At the DFT (r2SCAN) level, orthorhombic Cs2PdF3Br (Amm2) (remark: doubtful) shows a mean electron effective mass of 2.15 m_e. According to mBJ, SrSnO3 (Imma) (+2% biaxial strain in the (100) plane) has a mean electron effective mass of 0.36 m_e. At the rev-vdW-DF2 level, trigonal Ga4Al4TeSe7 (P3m1) (biaxially strained by +1.5% in the (0001) plane) shows a mean electron effective mass of 0.12 m_e. At the DFT (r2SCAN) level, trigonal ScZrTaO6 (P-31c) shows a mean electron effective mass of 1.36 m_e.